With PET-OMat-S (machine-learned potential), we obtain for CoPdNi (P3m1) a shear modulus (VRH average) of 81.46 GPa, a VRH-averaged elastic modulus E of 212.7 GPa, an elastic stiffness constant C11 of 315.2 GPa, an elastic stiffness constant C12 of 132.5 GPa, an elastic stiffness constant C13 of 102.9 GPa and an elastic stiffness constant C33 of 333.8 GPa.

With SevenNet-0 (machine-learned potential), we obtain for AsVO₄ (Cmcm) a shear modulus (VRH average) of 36.80 GPa, a VRH-averaged elastic modulus E of 95.38 GPa and a frequency of the highest optical mode at Γ in the computed cell of 786.1 cm⁻¹.

Calculations on YLuZn17 (R3m) with PET-OMat-S (machine-learned potential) yield a shear modulus (VRH average) of 43.70 GPa, a VRH-averaged elastic modulus E of 110.6 GPa, a frequency of the highest optical mode at Γ in the computed cell of 250.0 cm⁻¹, an enthalpy of mixing ΔH_mix from the R-3m end members Y₂Zn₁₇ and Lu₂Zn₁₇ of 0.282 meV/atom, a VRH Poisson's ratio of 0.266 and a speed of sound (longitudinal, polycrystalline) of 4.267 km/s.

With PET-OMat-S (machine-learned potential), we obtain for Pt₃SiGe (Cmcm) a shear modulus (VRH average) of 53.48 GPa, a VRH-averaged elastic modulus E of 145.8 GPa, a frequency of the highest optical mode at Γ in the computed cell of 357.6 cm⁻¹, an enthalpy of mixing ΔH_mix from the Cmcm end members Pt₃Ge₂ and Pt₃Si₂ of -13.52 meV/atom, a VRH Poisson's ratio of 0.363 and a speed of sound (longitudinal, polycrystalline) of 4.167 km/s.

With SevenNet-0 (machine-learned potential), we obtain for ZnCdSi₂Bi₄ (I-4) a shear modulus (VRH average) of 5.87 GPa, a VRH-averaged elastic modulus E of 16.67 GPa, a frequency of the highest optical mode at Γ in the computed cell of 266.8 cm⁻¹, an enthalpy of mixing ΔH_mix from the I-42d end members CdSiBi₂ and ZnSiBi₂ of 2.170 meV/atom, a VRH Poisson's ratio of 0.420 and a speed of sound (longitudinal, polycrystalline) of 2.525 km/s.

With DFT (PBE), we obtain for ZnCdSn2O6 (Cm) a shear modulus (VRH average) of 52.98 GPa, a VRH-averaged elastic modulus E of 135.2 GPa, a frequency of the highest optical mode at Γ in the computed cell of 667.5 cm⁻¹, an enthalpy of mixing ΔH_mix from the C2/m end members ZnSnO₃ and CdSnO₃ of 5.660 meV/atom, a VRH Poisson's ratio of 0.276 and a speed of sound (longitudinal, polycrystalline) of 5.250 km/s.

With PET-MAD-S 1.6 (machine-learned potential), we obtain for MgIn (R-3m) a shear modulus (VRH average) of 17.28 GPa, a VRH-averaged elastic modulus E of 45.83 GPa, an elastic stiffness constant C11 of 59.68 GPa, an elastic stiffness constant C12 of 28.04 GPa, an elastic stiffness constant C13 of 38.21 GPa and an elastic stiffness constant C33 of 74.18 GPa.

With DFT (PBE), we obtain for SrCaAsBr (P4/mmm) a shear modulus (VRH average) of 22.94 GPa, a VRH-averaged elastic modulus E of 57.06 GPa, an elastic stiffness constant C11 of 63.04 GPa, an elastic stiffness constant C12 of 30.87 GPa, an elastic stiffness constant C13 of 9.35 GPa and an elastic stiffness constant C33 of 111.0 GPa.

Calculations on Mg₂Ag₅ (C2/m) with EAM (force field) yield a shear modulus (VRH average) of 18.86 GPa, a VRH-averaged elastic modulus E of 52.50 GPa, a VRH Poisson's ratio of 0.392, a speed of sound (longitudinal, polycrystalline) of 3.735 km/s, a shear sound speed (polycrystalline) of 1.575 km/s and a Debye temperature derived from elastic moduli of 201.0 K.

With DFT (r2SCAN), we obtain for Pb4TeS3 (Pm-3m) a shear modulus (VRH average) of 29.98 GPa, a VRH-averaged elastic modulus E of 75.93 GPa, a VRH Poisson's ratio of 0.266, a speed of sound (longitudinal, polycrystalline) of 3.522 km/s, a shear sound speed (polycrystalline) of 1.988 km/s and a Debye temperature derived from elastic moduli of 214.8 K.

With PET-MAD-S 1.6 (machine-learned potential), we obtain for CsRbNa₂Be₂F₈ (P3) a shear modulus (VRH average) of 9.84 GPa, a VRH-averaged elastic modulus E of 26.57 GPa, a frequency of the highest optical mode at Γ in the computed cell of 845.2 cm⁻¹, a VRH Poisson's ratio of 0.350, a speed of sound (longitudinal, polycrystalline) of 3.744 km/s and a shear sound speed (polycrystalline) of 1.797 km/s.

With DFT (PBEsol), we obtain for Hf2GeSiO8 (I-4) a shear modulus (VRH average) of 100.7 GPa, a VRH-averaged elastic modulus E of 265.1 GPa, an elastic stiffness constant C11 of 431.1 GPa, an elastic stiffness constant C12 of 193.6 GPa, an elastic stiffness constant C13 of 148.7 GPa and an elastic stiffness constant C33 of 345.7 GPa.

With PET-OMat-S (machine-learned potential), we obtain for GaAl₅PSb₂As₃ (Pm) a shear modulus (VRH average) of 34.98 GPa, a VRH-averaged elastic modulus E of 87.94 GPa, a frequency of the highest optical mode at Γ in the computed cell of 386.0 cm⁻¹ and an enthalpy of mixing ΔH_mix from the Pm end members GaAl₅PAs₅ and GaAl₅PSb₅ of 24.14 meV/atom.

Calculations on Ti2SnGeO8 (Immm) with rigid-ion Morse (force field) yield a shear modulus (VRH average) of 130.8 GPa, a VRH-averaged elastic modulus E of 330.4 GPa, a frequency of the highest optical mode at Γ in the computed cell of 925.9 cm⁻¹, a VRH Poisson's ratio of 0.263, a speed of sound (longitudinal, polycrystalline) of 8.655 km/s and a shear sound speed (polycrystalline) of 4.908 km/s.

Calculations on Hf₂CoCuGe₂ (R3m) with PET-OMat-S (machine-learned potential) yield a shear modulus (VRH average) of 73.35 GPa, a VRH-averaged elastic modulus E of 185.7 GPa, an elastic stiffness constant C11 of 229.9 GPa, an elastic stiffness constant C12 of 84.55 GPa, an elastic stiffness constant C13 of 82.46 GPa and an elastic stiffness constant C33 of 232.0 GPa.

With PET-OMat-S (machine-learned potential), we obtain for Fe₃NiSbAs₇ (Pm) a shear modulus (VRH average) of 74.54 GPa, a VRH-averaged elastic modulus E of 185.6 GPa, a frequency of the highest optical mode at Γ in the computed cell of 325.7 cm⁻¹, an enthalpy of mixing ΔH_mix from the P2/m end members Fe₃NiSb₈ and Fe₃NiAs₈ of 28.63 meV/atom, a VRH Poisson's ratio of 0.245 and a speed of sound (longitudinal, polycrystalline) of 5.439 km/s.

Calculations on Hg₃Zn₃Se₅Te (P3m1) with SevenNet-l3i5 (machine-learned potential) yield a shear modulus (VRH average) of 12.57 GPa, a VRH-averaged elastic modulus E of 34.44 GPa, an elastic stiffness constant C11 of 59.35 GPa, an elastic stiffness constant C12 of 35.10 GPa, an elastic stiffness constant C13 of 31.83 GPa and an elastic stiffness constant C33 of 85.61 GPa.

Calculations on GaB₃P₄ (P-43m) with PET-MAD-S 1.6 (machine-learned potential) yield a shear modulus (VRH average) of 111.8 GPa, a VRH-averaged elastic modulus E of 265.1 GPa, a frequency of the highest optical mode at Γ in the computed cell of 720.9 cm⁻¹, an enthalpy of mixing ΔH_mix from the F-43m end members GaP and BP of 207.3 meV/atom, a VRH Poisson's ratio of 0.186 and a HV (empirical estimate) of 16.88 GPa.

Calculations on ordered Ga₀.₅In₀.₅N (P3m1) with DFT (r2SCAN) yield a shear modulus (VRH average) of 74.70 GPa, a VRH-averaged elastic modulus E of 193.9 GPa, an elastic stiffness constant C11 of 259.9 GPa, an elastic stiffness constant C12 of 109.9 GPa, an elastic stiffness constant C13 of 96.10 GPa and an elastic stiffness constant C33 of 320.7 GPa.

With PET-MAD-S 1.6 (machine-learned potential), we obtain for Al₃Ga₃As₂P₄ (Cm) a shear modulus (VRH average) of 44.99 GPa, a VRH-averaged elastic modulus E of 112.3 GPa, a frequency of the highest optical mode at Γ in the computed cell of 430.8 cm⁻¹ and an enthalpy of mixing ΔH_mix from the Cm end members AlGaAs₂ and AlGaP₂ of 3.728 meV/atom.

With PET-OMat-S (machine-learned potential), we obtain for InGa₂Sb₃ (P3m1) a shear modulus (VRH average) of 21.85 GPa, a VRH-averaged elastic modulus E of 55.34 GPa, an elastic stiffness constant C11 of 70.99 GPa, an elastic stiffness constant C12 of 25.01 GPa, an elastic stiffness constant C13 of 20.69 GPa and an elastic stiffness constant C33 of 80.64 GPa.

With PET-OMAD-S+D3(BJ) (machine-learned potential), we obtain for GaAl₃B₂N₆ (Cm) a shear modulus (VRH average) of 141.0 GPa, a VRH-averaged elastic modulus E of 353.5 GPa, a VRH Poisson's ratio of 0.253, a HV (empirical estimate) of 21.30 GPa, a speed of sound (longitudinal, polycrystalline) of 10.30 km/s and a shear sound speed (polycrystalline) of 5.923 km/s.

With rigid-ion Morse (force field), we obtain for MgZnGe2O6 (R3) a shear modulus (VRH average) of 89.68 GPa, a VRH-averaged elastic modulus E of 232.3 GPa, an elastic stiffness constant C11 of 383.3 GPa, an elastic stiffness constant C12 of 147.9 GPa, an elastic stiffness constant C13 of 88.78 GPa and an elastic stiffness constant C33 of 309.0 GPa.

Calculations on Hf₂Al₃NbC₆ (C2) with MACE-MPA-0 (machine-learned potential) yield a shear modulus (VRH average) of 101.2 GPa, a VRH-averaged elastic modulus E of 258.5 GPa, a frequency of the highest optical mode at Γ in the computed cell of 659.8 cm⁻¹, an enthalpy of mixing ΔH_mix from the C2/m end members Hf₅NbC₆ and Al₅NbC₆ of 61.50 meV/atom, a VRH Poisson's ratio of 0.277 and a speed of sound (longitudinal, polycrystalline) of 6.674 km/s.